DFT results

| compound | space group | functional | result |
|---|---|---|---|
| Cs₂TiBr₆ | Fm3̄m | r²SCAN+rVV10 | Cs 5p orbital occupancy per atom 6.0; Cs 5p-band center vs. VBM (occupied states) -6.52 eV; Ti 3d orbital occupancy per atom 2.5; Br 4p orbital occupancy per atom 5.5; Br 4p-band center vs. VBM (occupied states) -1.46 eV |
| NaUO₂(AsO₄) | P1̄ | r²SCAN | As 4p orbital occupancy per atom 1.1; As 4p-band center vs. VBM (occupied states) -4.67 eV; O 2p orbital occupancy per atom 4.7; O 2p-band center vs. VBM (occupied states) -2.27 eV |
| Na₂AgAcCl₆ | R3 | r²SCAN+rVV10 | Ag 4d orbital occupancy per atom 9.9; Ag 4d-band center vs. VBM (occupied states) -1.19 eV; Ac 6d orbital occupancy per atom 1.6; Ac 5f orbital occupancy per atom 0.4; Ac 5f-band center vs. VBM (occupied states) -2.03 eV; Cl 3p orbital occupancy per atom 5.5 |
| BaUMoO₆ | C2/c | r²SCAN+U | Ba 5p orbital occupancy per atom 5.9; Ba 5p-band center vs. VBM (occupied states) -11.74 eV; U 6d orbital occupancy per atom 1.7; U 6d-band center vs. VBM (occupied states) -4.78 eV; U 5f orbital occupancy per atom 2.4; U 5f-band center vs. VBM (occupied states) -3.12 eV |
| Ba8AuO2 | C2/m | r²SCAN+rVV10 | Ba 5p orbital occupancy per atom 5.9; DOS-weighted average of E − EF over occupied Ba 5p states -14.35 eV; Au 5d orbital occupancy per atom 9.8; DOS-weighted average of E − EF over occupied Au 5d states -4.86 eV; O 2p orbital occupancy per atom 5.3; DOS-weighted average of E − EF over occupied O 2p states -3.86 eV |
| Ba₂NbO₃N | Immm | r²SCAN | N 2p orbital occupancy per atom 4.3; N 2p-band center vs. VBM (occupied states) -1.73 eV |
| Ag₂GeO₃ | P2₁2₁2₁ | r²SCAN | Ag 4d orbital occupancy per atom 9.8; Ag 4d-band center vs. VBM (occupied states) -2.47 eV; Ge 4s orbital occupancy per atom 0.5; Ge 4s-band center vs. VBM (occupied states) -8.63 eV; Ge 4p orbital occupancy per atom 1.0; Ge 4p-band center vs. VBM (occupied states) -5.54 eV |
| La₆SiSe₃S₂ | C2/m | r²SCAN+rVV10 | La 5d orbital occupancy per atom 2.1; La 4f orbital occupancy per atom 0.2; DOS-weighted average of E − EF over occupied La 4f states -2.28 eV; Si 3p orbital occupancy per atom 2.9; DOS-weighted average of E − EF over occupied Si 3p states -1.49 eV; Se 4p orbital occupancy per atom 4.5 |
| Zr4FeGa | P4/mcc | r²SCAN | Ga 4p orbital occupancy per atom 2.5; DOS-weighted average of E − EF over occupied Ga 4p states -2.15 eV |
| RbRuF₅ | C2/c | r²SCAN | Rb 4p orbital occupancy per atom 6.0; Rb 4p-band center vs. VBM (occupied states) -9.10 eV; Ru 4d orbital occupancy per atom 5.6; Ru 4d-band center vs. VBM (occupied states) -3.87 eV; F 2p orbital occupancy per atom 5.6; F 2p-band center vs. VBM (occupied states) -4.58 eV |
| La2Cu4SnGe3 | P-4m2 | r²SCAN | La 5d orbital occupancy per atom 2.3; DOS-weighted average of E − EF over occupied La 5d states -2.54 eV; La 4f orbital occupancy per atom 0.2; DOS-weighted average of E − EF over occupied La 4f states -1.80 eV; Cu 3d orbital occupancy per atom 9.7; DOS-weighted average of E − EF over occupied Cu 3d states -3.35 eV |
| Fe2Sn(PO4)3 | R-3c | r²SCAN+U | P 3p orbital occupancy per atom 1.0; P 3p-band center vs. VBM (occupied states) -6.88 eV; O 2p orbital occupancy per atom 5.1; O 2p-band center vs. VBM (occupied states) -4.73 eV |
| KLiIrBr₆ | P3̄1c | r²SCAN+rVV10 | K 3p orbital occupancy per atom 6.0; DOS-weighted average of E − EF over occupied K 3p states -12.64 eV; Ir 5d orbital occupancy per atom 7.3; DOS-weighted average of E − EF over occupied Ir 5d states -2.86 eV; Br 4p orbital occupancy per atom 5.4; DOS-weighted average of E − EF over occupied Br 4p states -2.16 eV |
| LaAg2Zn3 | P6/mmm | r²SCAN | Zn 3d orbital occupancy per atom 10; DOS-weighted average of E − EF over occupied Zn 3d states -7.40 eV |
| Sc2CoNi | P4/mmm | r²SCAN | Sc 3d orbital occupancy per atom 2.0; DOS-weighted average of E − EF over occupied Sc 3d states -2.01 eV; Co 3d orbital occupancy per atom 7.9; DOS-weighted average of E − EF over occupied Co 3d states -1.95 eV; Ni 3d orbital occupancy per atom 8.8; DOS-weighted average of E − EF over occupied Ni 3d states -2.24 eV |
| CsPdAlF₆ | Pnma | r²SCAN | F 2p orbital occupancy per atom 5.7; F 2p-band center vs. VBM (occupied states) -4.17 eV |
| V5Au | Cmmm | r²SCAN | V 3d orbital occupancy per atom 4.0; DOS-weighted average of E − EF over occupied V 3d states -1.51 eV; Au 5d orbital occupancy per atom 9.5; DOS-weighted average of E − EF over occupied Au 5d states -5.82 eV |
| AgInSn₃ | C2/m | r²SCAN | Sn 5s orbital occupancy per atom 1.6; DOS-weighted average of E − EF over occupied Sn 5s states -6.71 eV; Sn 5p orbital occupancy per atom 2.4; DOS-weighted average of E − EF over occupied Sn 5p states -3.22 eV |
| SmAuPb | P6₃/mmc | r²SCAN | Sm 5d orbital occupancy per atom 2.1; DOS-weighted average of E − EF over occupied Sm 5d states -2.38 eV; Au 5d orbital occupancy per atom 9.6; DOS-weighted average of E − EF over occupied Au 5d states -4.93 eV; Pb 6s orbital occupancy per atom 1.5; DOS-weighted average of E − EF over occupied Pb 6s states -9.25 eV |
| ZrPtCuZn | F-43m | r²SCAN | Zr 4d orbital occupancy per atom 3.3; DOS-weighted average of E − EF over occupied Zr 4d states -2.78 eV; Pt 5d orbital occupancy per atom 9.0; DOS-weighted average of E − EF over occupied Pt 5d states -3.81 eV; Cu 3d orbital occupancy per atom 9.7; DOS-weighted average of E − EF over occupied Cu 3d states -3.20 eV |
| perovskite LaErO₃ | - | r²SCAN | La 5d orbital occupancy per atom 1.2; La 5d-band center vs. VBM (occupied states) -1.82 eV; La 4f orbital occupancy per atom 0.2; La 4f-band center vs. VBM (occupied states) -1.03 eV; Er 5d orbital occupancy per atom 1.2; Er 5d-band center vs. VBM (occupied states) -1.93 eV |
| C₁₄H₁₇NO₃ | P1̄ | r²SCAN+rVV10 | N 2p orbital occupancy per atom 3.7; N 2p-band center vs. VBM (occupied states) -5.94 eV |
| VO₂Te | C2/m | r²SCAN+U | V 3d orbital occupancy per atom 3.2; DOS-weighted average of E − EF over occupied V 3d states -2.44 eV; O 2p orbital occupancy per atom 5.0; DOS-weighted average of E − EF over occupied O 2p states -5.21 eV; Te 5s orbital occupancy per atom 1.8; DOS-weighted average of E − EF over occupied Te 5s states -11.30 eV |
| Sr₂GaRuO₆ | C2/m | r²SCAN | O 2p orbital occupancy per atom 5.0; O 2p-band center vs. VBM (occupied states) -2.88 eV |